Simulation summary

| Crystal | Symmetry | System | Method | V/N [Å³ per atom] |
|---|---|---|---|---|
| gallium antimonide (GaSb) | - | +1.5% biaxial strain parallel to (110) | PET-OMat-S+D3(BJ) (machine-learned potential) | 29.4 |
| CuGaAl | No. 69 | +1.5% biaxial strain parallel to (001) | PBEsol | 14.9 |
| AlBP2 | No. 160 | - | MACE-MPA-0 (machine-learned potential) | 16.1 |
| double perovskite Ba2ScNbO6 | Fm-3m | - | PET-OMat-S+D3(BJ) (machine-learned potential) | 14.2 |
| Ti2Mo3Ni | No. 156 | P = 10 GPa | PET-OMAD-S (machine-learned potential) | 14.2 |
| CoPd | Pmmn | - | PBEsol | 12.7 |
| Ca2ZnGe | No. 69 | - | PBE+D3 | 23.0 |
| Ni2VSb | No. 225 | - | PBE | 14.0 |
| MoReS4 | No. 187 | - | PBEsol+D3(BJ)-ATM | 16.2 |
| MnFePt2 | No. 47 | - | PBE | 14.2 |
| In2AlGaN4 | No. 156 | uniaxial strain ε = +1.6% along [11-20] | SevenNet-l3i5 (machine-learned potential) | 13.7 |
| Cd2Zn6S7Se | No. 8 | -0.75% biaxial strain parallel to (010) | Stillinger-Weber (force field) | 21.3 |